Calculated properties

Crystal  Symmetry  Theory  Remark  net magnetization [μB/atom]
BeTaB  No. 119  r²SCAN  -  0.0
NiCoYSi$_2$  No. 119  GGA-PBEsol  the magnetic order is undecided  0.2
W$_4$Al$_3$CoY$_4$O$_{24}$  No. 1  r2SCAN+rVV10  -  0.0
ordered Sr$_{0.25}$Ca$_{0.75}$O  No. 221  r²SCAN  -  0.0
PH$_7$ClF$_3$  No. 1  r2SCAN+rVV10  -  0.0
tin(IV) sulfide (SnS$_2$)  No. 227  HSE  -  0.0
ZnBe2O3  Imm2  r²SCAN  -  0.0
CdZn3In4  I4/mmm  r2SCAN+rVV10  -  0.0
BeMgP$_2$S$_6$  No. 163  HSE06+D3  -  0.0
Hf$_3$Ge$_2$  No. 127  r²SCAN  -  0.0
MoTiSb$_3$  No. 116  r²SCAN  -  0.0
Al$_2$IrOs  No. 225  r²SCAN  -  0.0
MoBi$_2$O$_6$  No. 29  r2SCAN+U  -  0.0
Sn$_2$Ba  No. 164  HSEsol  -  0.0
PbBaTe  No. 129  r2SCAN+rVV10  -  0.0
ordered RbTa$_{0.5}$Nb$_{0.5}$O$_3$  No. 160  r²SCAN  -  0.0
WNbO$_4$  No. 65  optB86b-vdW  -  0.0
In$_2$ZnSiN$_4$  No. 7  r²SCAN  -  0.0
ordered CsW$_{1.5}$Mo$_{1.5}$Te$_{1.5}$Se$_{1.5}$  No. 174  r2SCAN+rVV10  -  0.0
Y$_2$NaS$_3$  No. 194  r²SCAN  -  0.1
AgCsSe  No. 63  r2SCAN+rVV10  -  0.0
Ir2Sb3  P63/mmc  GGA-PBEsol  -  0.0
Pt3Se4  R-3m  vdW-DF-cx  -  0.0
W$_3$Sb  No. 223  r2SCAN+rVV10  -  0.0
Sn$_4$CuMn  No. 124  r²SCAN  -  0.0
Nb$_6$NiBi$_4$Te$_{10}$  No. 217  r2SCAN+rVV10  -  0.0
AgIr3S6  C2/m  HSE  -  0.0
ScHgCsSeS$_2$  No. 63  HSEsol  -  0.0
zinc-blende beryllia  -  r2SCAN+rVV10  -  0.0
wurtzite HgSe  P63mc  r2SCAN+D4  -  0.0
CuScSe2  P3m1  HSE  -  0.0
Mg$_5$GeS$_6$  No. 164  HSE06+D3  -  0.0